Simulation summary

Compound, System, Method, Remark, ¹⁷O quadrupolar coupling constant C_Q [MHz]
low-density a-InGaZnO4 model with ρ = 5.24 g·cm⁻³, "O atom (bonded to 1 In and 2 Zn; to 1 In, 2 Ga and 1 Zn without the defect; 2.73 Å from the defect) at an O vacancy (charge 0; the missing O was bonded to 2 In and 2 Zn; nearest metals In at 1.8 Å, In at 2.2 Å, Zn at 2.5 Å and Zn at 2.6 Å)", HSE06 on r2SCAN geometries, such values missed their lab check; a learned potential made the glass, 4.65